When S on O's site next to Zr on Si's site in α-quartz SiO2 (space group P3221) (charge +2, atom: Zr with 6 O at 1.89 to 2.49 Å and 1 S at 3.02 Å, part of the defect) is calculated with HSE06 ΔSCF on r2SCAN geometries (remark: such values missed their lab check, which had only other elements), the ΔE_B(Zr 3d) relative to Zr_Si (q = 0) is 2.96 eV.
When a surface Si atom (bonded to H and 2 Si, and to C of the adsorbate; 1.4 Å below the adsorbate-free surface's top heavy atom) beside reacted C2H2 (inserted into a surface Si-Si bond) on Si(100)-(2×1), with one OH and one H on each dimer, and every OH on the same side of the row (coverage 0.85 per nm²) is calculated with r2SCAN ΔSCF on r2SCAN+rVV10 geometries (remark: the surface is metastable, as it has a lower form; other products may be lower), the Si 2p3/2 BE (vs. E_vac of the adsorbate-free surface, one-point calibration to experiment) is 104.02 eV, the binding energy offset of the silicon 2p3/2 photoemission peak from the substrate's own peak is 0.45 eV, the Si 2p3/2 BE shift from the substrate line (initial-state part only) is -0.07 eV and the relaxation contribution to the Si 2p3/2 chemical shift with respect to the substrate peak is 0.52 eV.
We ran r2SCAN on a Mg_Si-C_Si pair in 4H-SiC (space group P6₃mc, #186) (4H polytype, charge -2, C1 symmetry, local vibrational mode: the 3rd highest of 4, mostly of atoms other than the defect's C, in a phonon gap) (remark: its lab check passed, but had no case like this) and found that its ¹²C→¹³C isotope shift of the harmonic frequency for the defect's C atom is -1.6 cm⁻¹ and its harmonic isotope shift ν(¹³C) − ν(¹²C) for one C neighbor 1.59 Å from the defect's C is -9.0 cm⁻¹.
When a Cuᵢ-Sc_Hf pair in monoclinic HfO₂ (space group P2₁/c, #14) (charge +1, spin 1/2, about C1 symmetry) is calculated with r2SCAN on HSE06 geometries, the total spin-up minus spin-down population of the Cu atoms is 0.58 electrons, the total spin-up minus spin-down population of the Hf atoms is 0.00 electrons, the total spin-up minus spin-down population of the O atoms is 0.43 electrons and the total spin-up minus spin-down population of the Sc atoms is -0.01 electrons.